Calculated properties

Task: estimate the HSE06 ΔSCF on r2SCAN geometries result for a nitrogen-on-oxygen substitution (N_O) in rhombohedral perovskite AlLaO3 (charge +3, atom: N with 2 O at 1.46 to 1.51 Å, 1 Al at 1.83 Å and 2 La at 2.41 to 2.66 Å, part of the defect) (remark: such values missed their lab check).
Answer: N 1s BE shift referenced to the nitrogen-on-oxygen defect with charge -1 6.93 eV

Q: What does HSE06-D3//r2SCAN+rVV10 give for NH3 on Si(100)-(2×1) with each dimer atom capped by a single H (coverage 0.85 per nm², intact) (remark: not checked against measurements)?
A: The binding energy to the surface (negative if bound) is -0.27 eV.

Task: estimate the rev-vdW-DF2 result for the atomic Cl adsorbate on the Si-terminated IrSi(011) slab (axis setting b < a < c).
Answer: ΔZPVE on adsorption 0.03 eV, net Bader charge of the adsorbate -0.73 e, ΔΦ upon adsorption (1 adsorbate per 1.57 nm²) 0.22 eV and highest harmonic wavenumber of the adsorbate 325 cm^-1

Task: estimate the RPBE//r2SCAN+rVV10 result for the reaction Cl* + H* → HCl(g) (recombinative desorption) at neighbouring atoms of two dimers in one row (Si-Cl and Si-H) on otherwise H-covered Si(001)-2×1, with one As atom just under the site (2.36 nm² cell) (remark: r2SCAN+rVV10 missed its lab check on barriers).
Answer: activation barrier 1.77 eV, reverse barrier from the adsorbed products 0.09 eV and overall energy barrier including desorption (largest rise from any state to a later one) 1.77 eV

Task: estimate the HSE06 ΔSCF on r2SCAN+rVV10 geometries result for an S atom (in C6H5S; bonded to C, and to Zr of the surface; accepting an H bond from O) of reacted PhSH (split into C6H5S (on Zr) and H (on O)) on hydroxylated m-ZrO2(-111) slab with 4.5 bridge-bonded OH per nm² of surface (coverage 0.75 per nm²) (remark: its lab check passed, but had no case like this; other products may be lower).
Answer: S 2p3/2 binding energy (referenced to the vacuum level of the adsorbate-free surface, calibrated to one measured line) 166.10 eV

Task: estimate the PBEsol on rescaled r2SCAN geometries result for a boron interstitial (B_i) in Mo (space group Im-3m) (under 1 bar each of B2H6 and H2, if no compound forms) (remark: the same calculation in r2SCAN missed its lab check on heats of solution; beyond the dilute limit, so only a formal value).
Answer: log₁₀ ceq (dissolved B atoms per host atom, T = 800 °C) -1.7

Task: estimate the LAK on r2SCAN geometries result for an O atom (bonded to 2 Ga and 1 Zn; 3.36 Å from the defect) at an O vacancy holding one H (charge -1; as H on metal; the missing O was bonded to 3 Ga; nearest metals Ga at 1.8 Å, Ga at 2.0 Å, Ga at 2.3 Å, In at 2.8 Å and Ga at 2.9 Å) in amorphous indium gallium zinc oxide with an atomic ratio of In:Ga:Zn = 1:4:1 (remark: such values missed their lab check; a learned potential made the glass; metals trap two of the electrons, and in HSE06 such forms are almost never as stable as charge +1; includes a lasting rearrangement of the glass).
Answer: NQCC C_Q for ¹⁷O 4.10 MHz

Task: estimate the ωB97M(2)//PBE0-D3(BJ) result for the gas-phase reaction ZnH(nPr) → Zn + C3H8 (remark: not checked against measurements).
Answer: molar enthalpy of reaction, Δ_rH_m, at 298 K -41.2 kJ/mol

Task: estimate the ωB97M-V//ωB97X-D3(BJ) result for the gas-phase dissociation GeMeI3 → GeMeI2 + I (remark: not checked against measurements).
Answer: BDE at 0 K 2.52 eV

Q: What does rev-vdW-DF2 give for CH3CH2CH2C on the mixed aluminum/scandium-terminated Al3Sc (111) surface (remark: this method missed its lab check)?
A: The E_form using CH4 gas and H2 gas as references is 3.06 eV.

Q: What does scalar-relativistic CCSD(T) give for the hydrogen–boron neutral-atom pair in isolation (lowest electronic state found, head-on collision, by centre-of-mass energy) (remark: not checked against measurements)?
A: The r_min at 1000 eV is 0.0550 angstrom.

Q: What does RPBE//rev-vdW-DF2 give for atomic H adsorbed on Al/Ni-terminated NiAl(110) precovered with 7.5 Al(CH3) per nm² (0.94 nm² cell) (remark: the same calculation in rev-vdW-DF2 missed its lab check on clean surfaces)?
A: The formation energy referenced to gas-phase H2 is 0.04 eV and the change in E_ads with respect to the pristine surface (positive = less strongly bound) is 0.21 eV.

Q: What does r²SCAN give for an iron interstitial (Fe_i) in β-Si3N4 (space group P6_3/m) (net spin 3 μB at charge -1 and 2 μB at charge -2, in a metastable form at charge -1) (remark: a lower electronic state was found; such values missed their lab check)?
A: The luminescence band width at 0 K for capture of a hole by the defect with charge -2 is 0.59 eV.

Task: estimate the transition-state theory on r2SCAN+rVV10 (no better than guessing on published processes) result for the initial uptake of (tert-butylimido)tris(dimethylamido)tantalum after the inhibitor aniline (100 Pa; a layer with a one-molecule gap in each cell wherever it stays) on pair of bare Ru(0001) and, as its reference, amorphous SiO2 with 4.1 OH/nm² (precursor at 10 Pa) (remark: this method missed its lab check on sticking probabilities; first steps on ideal surfaces, not a film's selectivity; one patch of a glass that a learned potential made; the slab has a lower form; this approach missed its lab check on selectivity; uptake on Ru(0001) may be too high).
Answer: lg of the substrate-to-substrate uptake rate ratio, Ru(0001) divided by SiO2, T = 150 °C 0.0, lg of the substrate-to-substrate uptake rate ratio, Ru(0001) divided by SiO2, T = 250 °C 0.0 and lg of the substrate-to-substrate uptake rate ratio, Ru(0001) divided by SiO2, T = 350 °C 0.1

Q: What does r²SCAN give for Pd on Ga's site in β-Ga2O3 (space group C2/m) (in its lowest form at each charge) (remark: not checked against measurements)?
A: The transition level ε(0/-) measured from the VBM is 2.44 eV, the pressure coefficient of ε(0/-1) − EV is 28 meV/GPa and the pressure derivative of the (0/-1) level depth below the conduction-band minimum is 17 meV/GPa.

Q: What does harmonic transition-state theory on optB88-vdW//rev-vdW-DF2 give for the reaction CHNH2* → NH2* + CH* on Al/Rh-terminated RhAl(110) (remark: the same calculation in rev-vdW-DF2 missed its lab check on barriers)?
A: The log10 of the forward rate coefficient in s⁻¹ at 200 °C is 3.5, the log10 of the forward rate coefficient in s⁻¹ at 300 °C is 5.1, the log10 of the forward rate coefficient in s⁻¹ at 400 °C is 6.3 and the log10 of the backward rate constant in site⁻¹ s⁻¹ at 300 °C and unit coverages is 5.1.

Task: estimate the harmonic transition-state theory on optB88-vdW//rev-vdW-DF2 result for the surface reaction CH2CH_ads → C2H2_ads + H_ads on single-crystal W(110) (remark: the same calculation in rev-vdW-DF2 missed its lab check on barriers).
Answer: log10 of the forward rate coefficient in s⁻¹ at 200 °C 11.7, log10 of the forward rate coefficient in s⁻¹ at 300 °C 11.9, log10 of the forward rate coefficient in s⁻¹ at 400 °C 12.0 and log10 of the backward rate constant in site⁻¹ s⁻¹ at 300 °C and unit coverages 0.4

Q: What does RPBE on r2SCAN geometries give for Ta-site Mo in amorphous Ru37Ta37N26 (mean over sites) (remark: not checked against measurements; a learned potential made the glass; only 2 sites gave a value)?
A: The E_sub (vs. bulk Mo and bulk Ta) is 1.12 eV.

Q: What does r²SCAN give for S bound to the Al vacancy in AlRu (space group Pm-3m) (S next to 8 Ru and 6 Al)?
A: The QTAIM atomic charge q(S) is -0.57 e and the QTAIM atomic basin volume of S is 12.7 Å³.

Task: estimate the CCSD(T)//ωB97X-D3(BJ) result for the gas-phase electron-impact dissociative ionization MnOF2 + e⁻ → O⁺ + MnF2 + 2e⁻ (remark: not checked against measurements; a large triples correction; spin-contaminated).
Answer: thermochemical threshold at 0 K 16.13 eV

Task: estimate the HSE06 on r2SCAN+rVV10 geometries result for ZrO2 (polar orthorhombic Pca2₁) doped with Ca on 9.38% of the cation sublattice and charge-balanced by vacancies on 4.69% of O sites (stress-free, one quasi-random Zr29Ca3O61 cell, lowest unconstrained path found for polarization reversal in 32 formula units) (remark: not checked against measurements; the polar phase is strongly distorted).
Answer: polarization switching barrier 63.7 meV per formula unit

Task: estimate the PBEsol + defect scattering theory result for a phosphorus-on-silicon substitution (P_Si) in Mo3Si (space group Pm-3n) (remark: not checked against measurements).
Answer: residual resistivity increase per at.% of defects, dilute limit 0.435 μΩ cm per at.%

Q: What does r2SCAN with semicore states give for an O atom (bonded to 2 In and 1 Zn at 1.90 to 2.17 Å) in amorphous In-Ga-Zn oxide (In:Ga:Zn = 4:2:3) (defect-free, quenched sample 4) (remark: such values missed their lab check; a learned potential made the glass)?
A: The NQCC C_Q for ¹⁷O is 6.20 MHz.

Task: estimate the harmonic transition-state theory on optB88-vdW//rev-vdW-DF2 result for the reaction Ni(Me-amd)* → Ni* + Me-amd* on Si-terminated NiSi2(111) (Me-amd: N,N'-dimethylacetamidinate) (remark: the same calculation in rev-vdW-DF2 missed its lab check on barriers; a much lower path may exist).
Answer: log10 of the forward rate coefficient in s⁻¹ at 200 °C -0.1, log10 of the forward rate coefficient in s⁻¹ at 300 °C 2.2, log10 of the forward rate coefficient in s⁻¹ at 400 °C 3.8 and log10 of the backward rate constant in site⁻¹ s⁻¹ at 300 °C and unit coverages 6.1

Task: estimate the PBEsol + Landauer transport result for Ni replacing Si at a (101) twin boundary in NiSi (MnP-type) (0.99 solute atoms per nm²) (remark: the same calculation in r2SCAN missed its lab check on pure metals' clean boundaries; a lower structure may exist; may not be converged).
Answer: added area-specific resistance vs. the undoped boundary 0.64 fΩ m², specific resistance 2.24 fΩ m², ⟨R⟩, average electron reflection probability 58.6 % and G/A (Landauer) 0.2614 ×10¹⁵ S/m²

Task: estimate the r2SCAN+rVV10 result for a full inhibitor layer of 1-hexene (bound by BuCHCH2 → C6H11* + ½ H2) on bare Ru(0001) (1.57 nm² cell, 4.4 molecules per nm²) (remark: the full layer's count is a toss-up).
Answer: widest pinhole diameter upon removal of the most weakly adsorbed molecule 2.8 angstrom, fractional coverage based on van der Waals radii 0.95, diameter of the widest gap between adsorbed molecules 1.5 angstrom and mean z_top of the molecules above the surface 7.5 angstrom

Task: estimate the HSE06 (relaxed in HSE06) + transition-state theory with r2SCAN prefactors result for hydrogen interstitial (H_i) in a-In-Ga-Zn-O with In:Ga:Zn = 4:1:1 (174-atom sample no. 6) (remark: a learned potential made the glass; the activation energy is too high, to judge by measurements).
Answer: log10 of the defect diffusion coefficient in cm²/s for charge state +1 at 100 °C -21.7, log10 of the defect diffusion coefficient in cm²/s for charge state +1 at 200 °C -17.1, log10 of the defect diffusion coefficient in cm²/s for charge state +1 at 300 °C -14.1 and log10 of the defect diffusion coefficient in cm²/s for charge state +1 at 400 °C -12.0

Task: estimate the scalar-relativistic CCSD(T) result for the rubidium–tellurium neutral-atom pair in isolation (lowest electronic state found, relative to the separate atoms) (remark: not checked against measurements).
Answer: interaction energy ΔE_int at 1.5 Å 39.28 eV, interaction energy ΔE_int at 1.6 Å 27.52 eV, interaction energy ΔE_int at 1.8 Å 13.73 eV, interaction energy ΔE_int at 2 Å 6.531 eV, interaction energy ΔE_int at 2.2 Å 2.479 eV and interaction energy ΔE_int at 2.4 Å 0.234 eV

Q: What does r²SCAN give for carbon interstitial at the I2 intrinsic stacking fault on the (0001) plane in Ti (space group P6_3/mmc)?
A: The dNN(C), lowest-energy fault site is 2.091 angstrom, the C nearest-neighbour distance far from the fault plane is 2.084 angstrom and the V_rel (far from the fault) is 7.0 Å³.

Task: estimate the transition-state theory on rev-vdW-DF2//r2SCAN+rVV10 result for WF6 adsorbed on a full inhibitor layer of bis(dimethylamino)dimethylsilane (bound by SiMe2(NMe2)2 → SiC4H12N* + C2H6N*; 1.1 per nm²), less one molecule per cell, on pristine (100) surface of TiN (1.78 nm² cell) (remark: not checked against measurements; its electronic state is in doubt; with estimated vibrations).
Answer: Arrhenius parameter Ea of molecular desorption at 400 °C 3.17 eV, decadic logarithm of the molecular desorption rate constant in s⁻¹ at 250 °C -12.7, decadic logarithm of the molecular desorption rate constant in s⁻¹ at 400 °C -5.9 and decadic logarithm of the molecular desorption rate constant in s⁻¹ at 550 °C -1.6

Q: What does r²SCAN give for an iridium-on-titanium substitution (Ir_Ti) in rock salt TiC (remark: not checked against measurements)?
A: The elastic dipole P, with Pij = P δij (positive for expansion of the host) is -1.1 eV.

Task: estimate the r2SCAN-D4//rev-vdW-DF2 result for solid In2(tmeda)(Me)6 (molecular crystal, space group P21/c, 2 formula units per primitive cell, hypothetical packing copied from the Ga analogue) (remark: the same calculation in rev-vdW-DF2 missed its lab check on differences between like compounds; the real compound may be bridged, and far less volatile).
Answer: magnitude of the static lattice energy (vibrations neglected) 113.4 kJ/mol, sublimation enthalpy ΔH_sub at 298 K 106.7 kJ/mol and D4 vdW part of the vibrationless sublimation energy 69.1 kJ/mol